With r²SCAN+U, we obtain for Bi1 Fe3 Li2 O8 (R-3m, no. 166) a formation energy of -1.6 eV/atom. Calculations on Fe1 Na4 Ni3 O8 (C2/m, no. 12) with r²SCAN yield a density of 4.71 g/cm³, an energy above competing phases of 24 meV/atom and a cohesive energy of 4.33 eV/atom. Calculations on Br1 C1 Gd1 (C2/m, no. 12) with r²SCAN+rVV10 yield a volume of 22 Å³/atom. Calculations on Pt1 Ru1 Sb2 Zr2 (Pmc2_1, no. 26) with HSE06 yield a calculated band gap of 0.0 eV.